First-principles data

monoclinic AsGaMg in C2; r2SCAN meta-GGA; electron density-of-states effective mass: 0.55 m_0; effective density of states at the conduction band edge at 300 K: 1e+19 per cm³; gap to the next-higher conduction band: 0.42 eV; hole mass: 0.29 m_0; density of states effective mass of holes: 0.66 m_0; effective valence band density of states (300 K): 1.3e+19 per cm³
tetragonal Bi2BrInO4 in P4/mmm; r2SCAN meta-GGA; electron density-of-states effective mass: 0.28 m_0; effective density of states at the conduction band edge at 300 K: 3.7e+18 per cm³; gap to the next-higher conduction band: 1.53 eV; hole mass: 0.95 m_0; density of states effective mass of holes: 1.8 m_0; effective valence band density of states (300 K): 5.9e+19 per cm³
tetragonal Ag2Cl4Co in I-42m; r2SCAN+U+rVV10; electron density-of-states effective mass: 16 m_0; effective density of states at the conduction band edge at 300 K: 1.6e+21 per cm³; energy distance to the next-lowest conduction band with the same spin orientation: 0.00 eV; opposite-spin CB edge relative to the overall CB minimum: 0.04 eV; hole mass: 2.0 m_0; density of states effective mass of holes: 3.3 m_0
orthorhombic Cd2OS in Pnma; r2SCAN meta-GGA; electron density-of-states effective mass: 0.13 m_0; effective density of states at the conduction band edge at 300 K: 1.2e+18 per cm³; gap to the next-higher conduction band: 1.67 eV; hole mass: 0.74 m_0; density of states effective mass of holes: 3.6 m_0; effective valence band density of states (300 K): 1.7e+20 per cm³
tetragonal CoN2Sr2 in I4/mmm; r2SCAN meta-GGA; electron density-of-states effective mass: 7.8 m_0; effective density of states at the conduction band edge at 300 K: 5.5e+20 per cm³; energy distance to the next-lowest conduction band with the same spin orientation: 0.87 eV; hole mass: 1.1 m_0; density of states effective mass of holes: 2.7 m_0; effective valence band density of states (300 K): 1.1e+20 per cm³
hexagonal BiK2Na4Sb in P-6m2; r2SCAN+rVV10; electron density-of-states effective mass: 0.079 m_0; effective density of states at the conduction band edge at 300 K: 5.6e+17 per cm³; gap to the next-higher conduction band: 1.48 eV; hole mass: 1.0 m_0; density of states effective mass of holes: 3.5 m_0; effective valence band density of states (300 K): 1.7e+20 per cm³
trigonal CrO6TeZn in P-31c; r2SCAN meta-GGA; electron density-of-states effective mass: 12 m_0; effective density of states at the conduction band edge at 300 K: 1e+21 per cm³; energy distance to the next-lowest conduction band with the same spin orientation: 0.00 eV; opposite-spin CB edge relative to the overall CB minimum: 1.27 eV; hole mass: 3.9 m_0; density of states effective mass of holes: 4.8 m_0
monoclinic F5KSb in Cm; r2SCAN meta-GGA; electron density-of-states effective mass: 2.0 m_0; effective density of states at the conduction band edge at 300 K: 7e+19 per cm³; gap to the next-higher conduction band: 1.53 eV; hole mass: 10 m_0; density of states effective mass of holes: 14 m_0; effective valence band density of states (300 K): 1.3e+21 per cm³
Tl2BaCr2O8 in R-3m; r2SCAN meta-GGA; electron density-of-states effective mass: 16 m_0; effective density of states at the conduction band edge at 300 K: 1.6e+21 per cm³; gap to the next-higher conduction band: 0.00 eV; hole mass: 1.6 m_0; density of states effective mass of holes: 3.2 m_0; effective valence band density of states (300 K): 1.4e+20 per cm³
RbLiNpO3 in Cmcm; r2SCAN meta-GGA; electron density-of-states effective mass: 4.5 m_0; effective density of states at the conduction band edge at 300 K: 2.4e+20 per cm³; energy distance to the next-lowest conduction band with the same spin orientation: 0.05 eV; opposite-spin CB edge relative to the overall CB minimum: 0.87 eV; hole mass: 13 m_0; density of states effective mass of holes: 12 m_0
tetragonal Cs4O4Rh in I4/m; r2SCAN+rVV10; electron density-of-states effective mass: 12 m_0; effective density of states at the conduction band edge at 300 K: 1e+21 per cm³; energy distance to the next-lowest conduction band with the same spin orientation: 0.00 eV; hole mass: 20 m_0; density of states effective mass of holes: 10 m_0; effective valence band density of states (300 K): 8.4e+20 per cm³
rhombohedral Na4O8Pd3 in R-3m; r2SCAN meta-GGA; electron density-of-states effective mass: 4.8 m_0; effective density of states at the conduction band edge at 300 K: 2.6e+20 per cm³; gap to the next-higher conduction band: 0.05 eV; hole mass: 5.1 m_0; density of states effective mass of holes: 10 m_0; effective valence band density of states (300 K): 8e+20 per cm³
K3Mg2F7 in I4/mmm; r2SCAN meta-GGA; electron density-of-states effective mass: 0.62 m_0; effective density of states at the conduction band edge at 300 K: 1.2e+19 per cm³; gap to the next-higher conduction band: 1.67 eV; hole mass: 9.0 m_0; density of states effective mass of holes: 10 m_0; effective valence band density of states (300 K): 8.4e+20 per cm³
orthorhombic As3Ga3In2S3 in Pmm2; r2SCAN+rVV10; electron density-of-states effective mass: 0.13 m_0; effective density of states at the conduction band edge at 300 K: 1.2e+18 per cm³; gap to the next-higher conduction band: 0.83 eV; hole mass: 1.1 m_0; density of states effective mass of holes: 2.1 m_0; effective valence band density of states (300 K): 7.4e+19 per cm³
Cd4SeS3 in R3m; r2SCAN+rVV10; electron density-of-states effective mass: 0.14 m_0; effective density of states at the conduction band edge at 300 K: 1.3e+18 per cm³; gap to the next-higher conduction band: 1.42 eV; hole mass: 1.0 m_0; density of states effective mass of holes: 2.2 m_0; effective valence band density of states (300 K): 8.1e+19 per cm³
rhombohedral Cl6HgMn in R-3m; r2SCAN+U+rVV10; electron density-of-states effective mass: 7.3 m_0; effective density of states at the conduction band edge at 300 K: 5e+20 per cm³; energy distance to the next-lowest conduction band with the same spin orientation: 0.02 eV; hole mass: 3.0 m_0; density of states effective mass of holes: 6.8 m_0; effective valence band density of states (300 K): 4.5e+20 per cm³
BaCa4Cu2N4 in P4/ncc; r2SCAN meta-GGA; electron density-of-states effective mass: 0.80 m_0; effective density of states at the conduction band edge at 300 K: 1.8e+19 per cm³; gap to the next-higher conduction band: 0.33 eV; hole mass: 2.9 m_0; density of states effective mass of holes: 6.3 m_0; effective valence band density of states (300 K): 4e+20 per cm³
EuCrO4(OH) in P21/c; r2SCAN meta-GGA; electron density-of-states effective mass: 9.1 m_0; effective density of states at the conduction band edge at 300 K: 6.8e+20 per cm³; energy distance to the next-lowest conduction band with the same spin orientation: 0.00 eV; opposite-spin CB edge relative to the overall CB minimum: 2.22 eV; hole mass: 32 m_0; density of states effective mass of holes: 15 m_0
orthorhombic AsLiO5V in Pnma; r2SCAN+U; electron density-of-states effective mass: 3.2 m_0; effective density of states at the conduction band edge at 300 K: 1.4e+20 per cm³; energy distance to the next-lowest conduction band with the same spin orientation: 0.06 eV; hole mass: 14 m_0; density of states effective mass of holes: 20 m_0; effective valence band density of states (300 K): 2.2e+21 per cm³
manganoquadratite (AgAsMnS3); r2SCAN meta-GGA; electron density-of-states effective mass: 0.99 m_0; effective density of states at the conduction band edge at 300 K: 2.5e+19 per cm³; energy distance to the next-lowest conduction band with the same spin orientation: 0.00 eV; hole mass: 1.2 m_0; density of states effective mass of holes: 2.0 m_0; effective valence band density of states (300 K): 7e+19 per cm³
orthorhombic In2O4Zn in Pnma; r2SCAN meta-GGA; electron density-of-states effective mass: 0.23 m_0; effective density of states at the conduction band edge at 300 K: 2.9e+18 per cm³; gap to the next-higher conduction band: 2.25 eV; hole mass: 1.9 m_0; density of states effective mass of holes: 3.1 m_0; effective valence band density of states (300 K): 1.4e+20 per cm³
CsRbY2Se4 in P-6m2; r2SCAN+rVV10; electron density-of-states effective mass: 1.3 m_0; effective density of states at the conduction band edge at 300 K: 3.6e+19 per cm³; gap to the next-higher conduction band: 0.24 eV; hole mass: 0.93 m_0; density of states effective mass of holes: 3.0 m_0; effective valence band density of states (300 K): 1.3e+20 per cm³
monoclinic O4RbSiY in P2_1/m; r2SCAN meta-GGA; electron density-of-states effective mass: 0.52 m_0; effective density of states at the conduction band edge at 300 K: 9.4e+18 per cm³; gap to the next-higher conduction band: 0.91 eV; hole mass: 3.9 m_0; density of states effective mass of holes: 6.1 m_0; effective valence band density of states (300 K): 3.8e+20 per cm³
monoclinic Ca2FeO6Sb in P2_1/c; r2SCAN+U; electron density-of-states effective mass: 1.9 m_0; effective density of states at the conduction band edge at 300 K: 6.4e+19 per cm³; energy distance to the next-lowest conduction band with the same spin orientation: 0.08 eV; hole mass: 1.4 m_0; density of states effective mass of holes: 2.4 m_0; effective valence band density of states (300 K): 9.1e+19 per cm³
orthorhombic F4Ti in Pnma; r2SCAN+rVV10; electron density-of-states effective mass: 12 m_0; effective density of states at the conduction band edge at 300 K: 1e+21 per cm³; gap to the next-higher conduction band: 0.00 eV; hole mass: 46 m_0; density of states effective mass of holes: 22 m_0; effective valence band density of states (300 K): 2.6e+21 per cm³
GdFe(CN)6·4H2O in Cmcm; r2SCAN+rVV10; electron density-of-states effective mass: 2.1 m_0; effective density of states at the conduction band edge at 300 K: 7.8e+19 per cm³; energy distance to the next-lowest conduction band with the same spin orientation: 0.00 eV; opposite-spin CB edge relative to the overall CB minimum: 3.36 eV; hole mass: 5.9 m_0; density of states effective mass of holes: 3.4 m_0
rhombohedral IrK4Rh3S8 in R-3m; r2SCAN meta-GGA; electron density-of-states effective mass: 1.2 m_0; effective density of states at the conduction band edge at 300 K: 3.5e+19 per cm³; gap to the next-higher conduction band: 0.13 eV; hole mass: 1.4 m_0; density of states effective mass of holes: 5.4 m_0; effective valence band density of states (300 K): 3.2e+20 per cm³
K2LiMnH6 in P-3m1; r2SCAN meta-GGA; electron density-of-states effective mass: 2.2 m_0; effective density of states at the conduction band edge at 300 K: 8.5e+19 per cm³; energy distance to the next-lowest conduction band with the same spin orientation: 0.13 eV; opposite-spin CB edge relative to the overall CB minimum: 0.44 eV; hole mass: 41 m_0; density of states effective mass of holes: 20 m_0
monoclinic F2LiNiO in P2_1/c; r2SCAN+U; electron density-of-states effective mass: 5.1 m_0; effective density of states at the conduction band edge at 300 K: 2.9e+20 per cm³; energy distance to the next-lowest conduction band with the same spin orientation: 0.08 eV; hole mass: 6.5 m_0; density of states effective mass of holes: 9.5 m_0; effective valence band density of states (300 K): 7.3e+20 per cm³
Sr12Bi4PN3 in Im-3m; r2SCAN+rVV10; electron density-of-states effective mass: 0.56 m_0; effective density of states at the conduction band edge at 300 K: 1.1e+19 per cm³; gap to the next-higher conduction band: 0.00 eV; hole mass: 0.35 m_0; density of states effective mass of holes: 0.63 m_0; effective valence band density of states (300 K): 1.2e+19 per cm³
KTlFeCl5 in C2/c; r2SCAN+U+rVV10; electron density-of-states effective mass: 27 m_0; effective density of states at the conduction band edge at 300 K: 3.4e+21 per cm³; energy distance to the next-lowest conduction band with the same spin orientation: 0.01 eV; hole mass: 4.3 m_0; in-plane hole mass: 3.4 m_0; density of states effective mass of holes: 7.0 m_0
rhombohedral I6In2PrTl in R3; r2SCAN+rVV10; electron density-of-states effective mass: 4.6 m_0; effective density of states at the conduction band edge at 300 K: 2.5e+20 per cm³; gap to the next-higher conduction band: 0.05 eV; hole mass: 1.2 m_0; density of states effective mass of holes: 1.3 m_0; effective valence band density of states (300 K): 3.9e+19 per cm³